Computed values

r2SCAN meta-GGA run on amorphous InGaZnO4 of low density (5.24 g/cm³), In atom (bonded to 6 O at 2.09 to 2.41 Å), defect-free, quenched sample 7 (remark: such values missed their lab check, which had only other elements; a learned potential made the glass) finished: ¹¹⁵In NMR quadrupolar coupling parameter C_Q = -213 MHz, quadrupolar asymmetry = 0.47
transition-state theory on r²SCAN+rVV10 run on amorphous SiO₂ film surface with an areal OH density of 4.1/nm², reaction Ru(tmm)(CO)3 → Ru(tmm)(CO)2* + CO (Ru(tmm)(CO)3 = tricarbonyl(trimethylenemethane)ruthenium) at a full inhibitor layer of pivalic acid (bound by tBuCOOH + OH* → C5H9O2* + H2O; 2.8 per nm²), less one molecule per cell,, 1.45 nm² surface unit cell, gas-phase pressure of 10 Pa (remark: not checked against measurements; one patch of a glass that a learned potential made; the slab has a lower form; with estimated vibrations) finished: lg(A/s⁻¹) for the forward reaction of the adsorbed reactant, T = 250 °C = 11.9, common logarithm of the forward reaction rate coefficient (per second, from the adsorbed state) at 250 °C = -5.8